Simulation summary

crystal  space group  functional  volume per atom [Å^3/atom]
lithium tetrathioantimonate  I-43m  PET-MAD-S 1.6 (machine-learned potential)  20
Sn8SSe7  Pm  rev-vdW-DF2  27